* SnO$_2$ doped to 10^15.2 cm⁻³ with aluminum, grown at 800 °C in 10^−1 bar of hydrogen with the anion chemical potential a fraction 1 of the way from the anion-poor to the anion-rich limit, and subsequently annealed at 750 °C: VASP (PBEsol) (remark: hydrogen from H2 or its compound with the anion, whichever gives it the lower chemical potential) E$_F$(300 K) 0.265 eV, acceptor transition level relative to the VBM 0.147 eV, supersaturation Δμ -0.663 eV